compound & space group & functional & result \\
\hline
monoclinic NaLiZn$_{2}$F$_{6}$ & C2/c, no. 15 & r²SCAN & Na-site V$_{zz}$ 0.83 ×10²¹ V/m²; asymmetry parameter of the electric field gradient at Na 0.54; absolute value of the nuclear quadrupole coupling constant of sodium 2.08 MHz; highest pure quadrupole resonance frequency of sodium 1.09 MHz; Li-site V$_{zz}$ -0.10 ×10²¹ V/m²; asymmetry parameter of the electric field gradient at Li 0.74 \\
orthorhombic La$_{3}$PdPt$_{3}$ & Imm2, no. 44 & r²SCAN & volume per atom 24.4 Å^3/atom \\
NaCa2InCl8 & P2/m & r²SCAN+rVV10 shifted to the HSE06 gap & principal index of refraction at λ = 589 nm with vibration direction 33° from c 1.73; index of refraction at 32° to the a-axis for a wavelength of 589 nm 1.74; refractive index n$_{b}$ at 589 nm 1.76 \\
orthorhombic NbMo & Imma, no. 74 & r²SCAN & interband contribution to ε$_{2}$ at 3 eV 22; interband contribution to ε$_{2}$ at 5 eV 21 \\
tetragonal FeRh$_{4}$PdGa$_{2}$ & P4/mmm, no. 123 & r²SCAN & ρλ along the worst axis 21.3 ×10⁻¹⁶ Ω m²; degree of transport spin polarisation 59 % \\
Rb2TeS2 & Cmc21 & r²SCAN+rVV10 & effective electron mass in the a direction 0.33 m₀; electron effective mass along c 0.54 m₀; effective mass of electrons along the crystallographic b axis 41 m₀ \\
rhombohedral Bi$_{2}$ZnZrO$_{6}$ & R3, no. 146 & r²SCAN shifted to the HSE06 gap & n$_{o}$(589 nm) 2.40; refractive index at 589 nm for light polarized along c 2.32 \\
tetragonal Fe$_{2}$IrPt & P4/mmm, no. 123 & r²SCAN + SOC & orbital moment of Fe for c-axis magnetisation 0.079 μ_B; iron orbital moment m$_{orb}$ for S ∥ a 0.066 μ_B \\
monoclinic C$_{6}$H$_{6}$IKO$_{4}$S & P2$_{1}$/c, no. 14 & r²SCAN+rVV10 & effective mass of holes in the c direction 1.4 m₀ \\
Ba7BiSe5 & Cmcm & r²SCAN+rVV10 & Se 4p orbital occupancy per atom 5.5; mean energy of the filled selenium 4p states measured from the Fermi level -3.33 eV \\
Ba2Au3Sn4Ge & P-4m2 & r²SCAN & energy width ΔE of the hyperbolic window 0.00 eV; average interband dielectric loss factor ε″ over the 800–2500 nm band 36 \\
RuC4O4 & Ibam & r²SCAN + SOC & r2SCAN gap with SOC 2.45 eV \\
orthorhombic La$_{11}$In$_{9}$Al$_{4}$ & Cmmm, no. 65 & r²SCAN & In 5p orbital occupancy per atom 2.1; mean energy of the filled indium 5p states measured from the Fermi level -1.65 eV; Al 3p orbital occupancy per atom 2.0; mean energy of the filled aluminum 3p states measured from the Fermi level -1.79 eV \\
Mg3CrN4 & Pmn21 & r²SCAN & bulk modulus divided by modulus of rigidity 2.25; longitudinal acoustic velocity 8.27 km/s; transverse sound velocity 4.37 km/s; mean sound velocity v$_{m}$ 4.88 km/s; Debye temperature (Θ$_{D}$) 635 K; amorphous limit of the lattice thermal conductivity 1.8 W m-1 K-1 \\
hexagonal ordered NiSb$_{0.75}$As$_{0.25}$ & P$\bar{6}$m2, no. 187 & r²SCAN & free-carrier plasma frequency 5.75 eV; rms electron group velocity at E$_{F}$ 6.71 ×10⁵ m/s; electrical resistivity times electron MFP 10.9 ×10⁻¹⁶ Ω m²; minimum plasma frequency 4.71 eV; maximum plasma frequency 6.20 eV; ρλ product along the best axis 9.47 ×10⁻¹⁶ Ω m² \\
La2Ir4ZnGe3 & P-4m2 & r²SCAN & La-site V$_{zz}$ -3.64 ×10²¹ V/m²; asymmetry parameter of the electric field gradient at La 0.63; absolute value of the nuclear quadrupole coupling constant of lanthanum 18.1 MHz; highest pure quadrupole resonance frequency of lanthanum 3.72 MHz; Zn-site V$_{zz}$ 1.16 ×10²¹ V/m²; asymmetry parameter of the electric field gradient at Zn 0.00 \\